Simulation summary

Calculations on neutral Vac(Mn) in Pt2MnTa in P4/mmm, no. 123 (32 atoms per supercell) with DFT-r2SCAN yield a density of states within about 0.4 eV of the Fermi level of 0.468 states/eV per atom, a spin polarisation near the Fermi level of -41.43 %, a net spin moment of the cell of 12.9 μB and a largest spin moment on one atom of 3.131 μB. With HISS, we obtain for neutral Va(V) (14-fold site) in Al2V6C in Immm, no. 71 (36 atoms per supercell) a density of states within about 0.4 eV of the Fermi level of 0.379 states/eV per atom. With DFT-HSE06, we obtain for Cd2BaK2Te4 in P-1, no. 2 a calculated widest gap near the Fermi level of 2.025 eV and a calculated gap between filled and empty levels of 2.025 eV. Calculations on Sc(La) in CuLa2O4 in Cmce, no. 64 (1 out of 8) with DFT-r2SCAN yield a lattice constant a of 5.342 Å, a lattice constant b of 13.10 Å, a lattice constant c of 5.387 Å and a change in volume per atom of -1.129 %.